DFT results

We ran PBE on a (001)-oriented Ti₄ZrN₅ surface in I4/m, #87 (8.6 Å film) (remark: doubtful: it includes the strain energy of another functional's geometry) and found that its specific surface energy is 1.19 J m-2.

When a (100)-oriented PbLi₂GeS₄ surface in I4̄2m, #121 (6.5 Å film) is calculated with HSE06@PBE, the computed E_g (direct) is 2.825 eV.

We ran rev-vdW-DF2 on a (110)-oriented TaO₂ surface in I4₁/amd, #141 (7.1 Å film) and found that its electronic DOS in a window of about ±0.2 eV centered on the Fermi energy is 0.147 states/eV per atom.

We ran PBE+D3(BJ) on a (100)-oriented Si₃C₂Ge surface in I4̄m2, #119 (8.2 Å film) and found that its work function is 4.63 eV.

When a (100)-oriented MnP-type NiSi surface (5.1 Å film) is calculated with PBEsol, the average nearest-neighbor distance ⟨d_NN⟩ is 2.263 Å, the film thickness measured between the outermost atomic centers is 4.180 Å and the shortest interatomic distance is 2.250 Å.

When a (010)-oriented VTiSi₄ surface in Amm2, #38 (6.9 Å film) is calculated with optB88-vdW, the work function is 4.80 eV.

When the (11-20) surface of InGaNAs in R3m (3.7 Å film) is calculated with PBE, the average nearest-neighbor distance ⟨d_NN⟩ is 2.112 Å, the film thickness measured between the outermost atomic centers is 3.014 Å and the shortest interatomic distance is 1.881 Å.

We ran MACE-MPA-0+D3(BJ) (machine-learned potential) on a neutral O vacancy (next to 1 Ge) in Hf2GeSiO8 in I-4 (24-atom cell, from the pure elements) and found that its formation energy E_f is 4.40 eV.